DFT results

ωB97M-V//ωB97X-D3(BJ) gives gaseous IrFCl3 (name: trichlorofluoroiridium) a change in the anion's energy on relaxing from the neutral's geometry of -0.17 eV.
HSE06 hybrid DFT predicts that S substituting for Se in free-standing monolayer 1T-ZrSe2 (remark: a lower bound, as the guest's own compounds aren't counted; not checked against measurements) has a formation energy when neutral (Zr-rich, with S from α-S) of -2.65 eV and a formation energy when neutral (Se-rich, with S from α-S) of -0.30 eV.
ωB97M-V//ωB97X-D3(BJ) gives gaseous SiFClI2 (name: chlorofluorodiiodosilane) a I 5p share of the extra electron's orbital in the relaxed anion of 47 %, a Si 3s share of the extra electron's orbital in the relaxed anion of 27 %, a Si 3p share of the extra electron's orbital in the relaxed anion of 14 %, a Cl 3p share of the extra electron's orbital in the relaxed anion of 4 % and a root-mean-square radius of the extra electron's orbital in the relaxed anion of 2.6 Å.
ωB97M-V/C-PCM//B3LYP-D4 predicts that the NH3-assisted Si(OH)3-N(SiH3)2 + H2O reaction (aqueous Si–N cleavage, silicon nitride cluster model) (associative attack at 1 molar etchant, with 3 more water molecules included explicitly) (remark: this method missed its lab check; the change with temperature is unreliable; ωB97M-V's Si-N barriers are far below those from measured etch rates) has a log10 of the Eyring rate per bond in s⁻¹ (80 °C, 1 mol/L of etchant) of -0.8.
PBEsol on r2SCAN+rVV10 geometries predicts that the Ta(110)/w-AlN(0001)/Ta(110) capacitor in short circuit (8 cation layers, mismatch taken up by straining the bcc Ta, abrupt interfaces, no domain walls) (remark: the same calculation in HSE06 missed its lab check) has an electron barrier (interface that the polarization points away from) of 1.71 eV, an electron barrier (interface that the polarization points toward) of 2.25 eV, a hole barrier (interface that the polarization points away from) of 2.53 eV and a hole barrier (interface that the polarization points toward) of 1.99 eV.
r2SCAN+rVV10 gives tris(N,N'-diisopropylformamidinato)yttrium adsorbed on α-cristobalite SiO2(101) with 4.9 single silanols per nm² (molecular adsorption, coverage 0.61 nm⁻²) a net Bader charge on the adsorbate of 0.10 e and a vacuum level shift on adsorption of -0.71 eV.
optB88-vdW//rev-vdW-DF2 gives the reaction CH3CH* + O* → CH2CH* + OH* on the Ru(10-15) surface (remark: the same calculation in rev-vdW-DF2 missed its lab check) an activation barrier from the separately adsorbed reactants of 1.58 eV.
r2SCAN+rVV10 with HSE06 band edges predicts that the point defect Gd_In in InP (Δμi = 0 for all elements, relative to the elemental phases) (remark: the guest's 4f shell is frozen; not checked against measurements) has a formation energy with Fermi level in mid gap of -1.23 eV and a most stable charge with Fermi level in mid gap of 0.00 e.
HISS predicts that the point defect Rh_Zr in monoclinic ZrO2 in #14 (overall spin moment 3 μB when the defect charge is +2, 2 μB when it is +1) (remark: the same atoms are lower as another defect; the host also self-traps holes; such values missed their lab check) has a vertical photoionization energy (hole release from charge +2) of 2.05 eV.
rev-vdW-DF2 on r2SCAN+rVV10 geometries predicts that Cr adatom on free-standing single-layer 1H-MoS2 with a 21.8° tilt boundary of 5- and 7-fold rings containing Mo-Mo bonds (remark: not checked against measurements; assumes that the spin changes freely; leaving the opening costs more) has a barrier to pass through the sheet from where it lands of 0.49 eV.
LC-ωPBE-D3(BJ)/SMD//B3LYP-D4 predicts that the scission by HF(aq) with HCl(aq) of the Si–N bond in the Si(NH2)3-NHSiH3 cluster model of SiN_x (3 extra explicit H2O, [preassociated etchant] = 1 M, associative mechanism) (remark: this method missed its lab check; probably overstates the barrier, as another protonated group would leave first; ωB97M-V's Si-N barriers are far below those from measured etch rates) has a Gibbs energy barrier at 25 °C (largest rise from the reactants or any minimum reached first) of 60.5 kJ/mol and a log10 of the Eyring rate per bond in s⁻¹ (25 °C, 1 mol/L of preassociated etchant) of 2.2.
r2SCAN-D4//ωB97X-D3(BJ) gives the gas-phase DEA reaction CHCl2I + e⁻ → CCl2I⁻ + H (remark: not checked against measurements) a thermochemical threshold energy at 0 K of 1.54 eV.
ωB97M-V//ωB97X-D3(BJ) predicts that gas-phase silyl group transfer between TaCl5 and SiHCl3 producing Ta(SiCl3)Cl4 and HCl (remark: not checked against measurements) has an activation enthalpy at 298 K (from separated reactants, singlet path) of 151.5 kJ/mol.
HSE06 ΔSCF on r2SCAN+rVV10 geometries gives a surface Al atom (bonded to 5 O, and to O of the adsorbate; 0.9 Å below the adsorbate-free surface's top heavy atom) beside the adsorbed product of the step OH* + MeSO3H → O3SMe* + H2O on hydroxylated α-Al2O3(0001), with 15.3 bridging OH per nm² (coverage 0.73 per nm²) (remark: its lab check passed, but had no case like this; the product may have lower forms) a core-level Al 2p3/2 binding-energy shift (relative to the substrate's own line) of 0.31 eV.
harmonic transition-state theory on RPBE//rev-vdW-DF2 predicts that (CH3)3CNH2(ads) → (CH3)3CNH(ads) + H(ads) on Si-terminated tetragonal MoSi2(112) has a log10 of the forward rate constant in s⁻¹ (200 °C) of 3.6, a log10 of the forward rate constant in s⁻¹ (300 °C) of 5.2, a log10 of the forward rate constant in s⁻¹ (400 °C) of 6.4, a log10 of the backward rate constant in s⁻¹ (300 °C, per site at unit coverages) of 0.3 and a log10 of the reaction probability per collision from the gas (300 °C) of -8.0.
r2SCAN+rVV10//rev-vdW-DF2 gives the reaction 2 RuCl4(g) + 7/3 Si3H8(g) → Ru2Si3(s) + 4 SiCl2(g) + 28/3 H2(g) (remark: this method missed its lab check, putting depositions too far uphill) an electronic reaction energy of -7.48 eV, a reaction free energy with each gas at 1 bar (200 °C) of -12.71 eV, a reaction free energy with each gas at 1 bar (300 °C) of -13.68 eV and a reaction free energy with each gas at 1 bar (400 °C) of -14.66 eV.
r2SCAN meta-GGA predicts that the fcc Cu Σ9 (221)[1-10] symmetrical tilt grain boundary containing Co (solute concentration per unit boundary area: 1.3 nm⁻²) (remark: this method missed its lab check; the solute's site lies off the boundary plane) has a segregation energy from its most stable site in bulk Cu (negative if bound) (most stable site) of 0.00 eV.
RPBE//r2SCAN+rVV10 gives the etch reaction 1/2 Ga2O3(s) + 3 HCl(g) + 2 pyridine(g) → GaCl3(py)2(g) + 1.5 H2O(g) (py = pyridine) of bulk Ga2O3 in C2/m (remark: only r2SCAN+rVV10 has a lab check's verdict) an overall reaction energy per atom removed of -2.11 eV.
CCSD(T)//ωB97X-D3(BJ) gives the gas-phase dissociative ionization e⁻ + PCl2(OiPr) → PCl(OiPr)⁺ + Cl + 2 e⁻ (remark: not checked against measurements) a thermochemical threshold energy at 0 K of 10.75 eV.
r2SCAN meta-GGA gives interstitial B at the metastable form of the coincidence interface of Al-terminated θ-CuAl2(001) with Ta-terminated WC-type TaN(0001) (1 solute per 1.08 nm², 3:15 surface unit cell match, twist angle 15°, TaN strain 0.1% and -3.7%) (remark: not checked against measurements; an idealized interface, with no sites tried inside the TaN; the clean interface may be only metastable; the fracture surfaces are metastable; the host has moments that may be an artifact; the conductor would break within itself first) a free-surface segregation energy from an interstitial site in bulk CuAl2 (negative if bound) (solute on the TaN fracture surface) of -0.96 eV.
r2SCAN+rVV10 predicts that the reaction SiCl3CH3(g) → SiCl2CH3* + Cl* (dissociative adsorption) at two neighbouring atoms of a step's edge (bare Si and bare Si) on otherwise H-passivated 4H-SiC(000-1) surface with bilayer-high steps (2.62 nm² supercell) has a length of the new Si-Si bond in the product of 2.47 Å and a length of the new Cl-Si bond in the product of 2.11 Å.
LAK on r2SCAN geometries gives a Zn atom (bonded to 5 O; 3.90 Å from the defect) at an O vacancy holding one H (charge -1; as H on metal; the missing O was bonded to 1 Ga and 3 Zn; nearest metals Zn at 2.0 Å, Ga at 2.2 Å, Zn at 2.5 Å, Zn at 2.5 Å and Zn at 2.7 Å) in InGaZnO4 (amorphous, low density, 5.53 g/cm³) (remark: such values missed their lab check; a learned potential made the glass; it may ionize in a larger cell; metals trap two of the electrons, and in HSE06 such forms are almost never as stable as charge +1) a quadrupole coupling C_Q of ⁶⁷Zn of -27.5 MHz.
r2SCAN meta-GGA predicts that the point defect O_As in InAs (net charge +1 e) (remark: the host's gap nearly or wholly closes in this functional; rough, as an atom is too loosely held to be harmonic) has a stretching force constant between O and In (the 3 nearest In) of 4.1 eV/Å² and a stretching force constant between O and In (the 4th nearest In) of -0.9 eV/Å².
RPBE gives Al in #225 (under (111)[-1-12] shear, all other stress components relaxed) (remark: past the first instability in r2SCAN) a true shear stress (at 17.5% shear strain) of 4.40 GPa, a true shear stress (at 21% shear strain) of 4.65 GPa, a true shear stress (at 22.4% shear strain) of 4.66 GPa, a true shear stress (at 24.5% shear strain) of 4.62 GPa and a true shear stress (at 28% shear strain) of 4.41 GPa.